HZn<sub>2</sub>BO<sub>4</sub> (space group #4) by MACE-MPA-0 (machine-learned potential) → shear modulus (Hill average) 21.82 GPa, Young's modulus (Hill average) 51.79 GPa, Poisson's ratio (Hill average) 0.186
tantalum tungsten boride TaW<sub>3</sub>B<sub>4</sub> (space group #8) by MACE-MPA-0 (machine-learned potential) → shear modulus (Hill average) 194.8 GPa, Young's modulus (Hill average) 498.8 GPa, highest zone-centre vibration of the computed cell 631.6 cm⁻¹, energy of mixing from WB and TaB in the Cmcm structure -9.196 meV/atom, Poisson's ratio (Hill average) 0.280, longitudinal speed of sound in a polycrystal 6.510 km/s
Mo5Ag (space group P2/m) by EAM (force field) → shear modulus (Hill average) 99.10 GPa, Young's modulus (Hill average) 256.2 GPa, Poisson's ratio (Hill average) 0.292, longitudinal speed of sound in a polycrystal 5.788 km/s, transverse speed of sound in a polycrystal 3.135 km/s, elastic Debye temperature 412.2 K
ordered CdS<sub>0.8</sub>Se<sub>0.2</sub> (space group #82) by PET-MAD-S 1.6 (machine-learned potential) → shear modulus (Hill average) 14.62 GPa, Young's modulus (Hill average) 40.48 GPa, elastic constant C11 73.89 GPa, elastic constant C12 47.81 GPa, elastic constant C13 53.22 GPa, elastic constant C33 68.08 GPa